Computed values

Within DD-r2SCANH, Cu$_{2}$In$_{2}$SO$_{3}$ (space group Cm) (remark: doubtful: the cells may differ in a second way, such as a distortion that only some of them made, so their differences needn't come from the stated change) is found to have a calculated E$_{g}$ of 1.54 eV.

Ga$_{4}$C$_{2}$SSe (space group I-4) was studied in HSE, where its calculated E$_{g}$ equals 2.25 eV.

Within r2SCAN0, ZnO (space group F-43m) (+1.6% isotropic strain within the (110) plane) is found to have a calculated E$_{g}$ of 3.29 eV. In experiments on unstrained ZnO (zinc blende, F-43m), the band gap is 3.27 eV.

Within HSE, RbMgInF$_{4}$ (space group I4mm) is found to have a calculated E$_{g}$ of 4.14 eV.

InP (space group I4/m) was studied in HSE, where its calculated E$_{g}$ equals 0.00 eV. In the lab, InP (sphalerite, F-43m) shows a band gap of 1.35 eV (at Γ).

Within r²SCAN, ScCo$_{3}$B$_{2}$ (space group P6/mmm) (uniaxial [11-20] strain of +3%) is found to have a calculated E$_{g}$ of 0.00 eV.

SrV$_{2}$O$_{6}$ (space group C2/m) (at 6 GPa) was studied in HSE, where its calculated E$_{g}$ equals 3.79 eV.

GaInS2 (space group R3m) (on the lattice of ScInS2) was studied in HSE (remark: doubtful: a control may not isolate what it is meant to, or may not be quite as described), where its calculated E$_{g}$ equals 0.58 eV.